Crystal & Space group & System & Method & Cell volume per atom [Å3/atom] \\
\hline
Cu$_2$Ir$_2$Ni & R-3m & - & optPBE-vdW & 13 \\
GaSbSn & P-3m1 & +1.5% [1-100] uniaxial strain & LDA & 30 \\
Ba$_2$O$_6$YZr & C2/m & +1.2% (001) biaxial strain & PBEsol & 16 \\
GeSi5C6 & R3 & - & LDA & 10 \\
strontium nitride hydride & P-3m1 & - & vdW-DF2 & 21 \\
SrBe2PAs & I4mm & - & PBEsol & 17 \\
PtZrSe3Te & P3m1 & - & LDA & 22 \\
Cd2HfO4 & C2/m & - & PBEsol & 13 \\